Calculated properties

At the r²SCAN level, Hf3Nb3C2N4 [Cm, no. 8] shows a volume of 11 Å3/atom.
According to WC, a 2D form of GeTe (+1% biaxial strain in its plane) has a calculated bandgap energy of 0.8 eV.
At the GGA-PBEsol level, KNaMg2As2 [P4mm, no. 99] (+3% biaxial strain in the (100) plane) shows a length of lattice vector c of 7.689 angstrom, a ρ_calc of 2.780 g/cm^3, an average distance from each atom to its closest neighbor of 2.907 angstrom, a shortest Mg–neighbor distance in the first coordination shell of 2.682 angstrom, a longest Mg bond length in the first coordination shell of 2.760 angstrom and a (100) out-of-plane strain of -0.972 %.
At the PBE+D4 level, CuBeN [P2_1/c, no. 14] shows a calculated bandgap energy of 0.5 eV.